First-principles data

(0001) face of wurtzite-structure ZnO after hydroxylation, carrying 5.6 OH bridges per nm², surface Zn atom (bonded to 3 O, and to N of the adsorbate; 1.0 Å below the adsorbate-free surface's top heavy atom) beside intact adsorbed HfCp(NMe2)3, surface coverage 0.92 nm⁻² by HSE06 ΔSCF on r2SCAN+rVV10 geometries (remark: its lab check passed, but had no case like this; the slab has an unscreened polarization field; partly dissociated, with a bond stretched by over 18%; the slab's own field lowers the top's lines by roughly 0.2 eV against the substrate's; a bond of the surface opens; less sure, as electrons probably drifted into a level that the hole pulls down) => Zn 2p3/2 chemical shift referenced to the substrate's own Zn 2p3/2 line 0.11 eV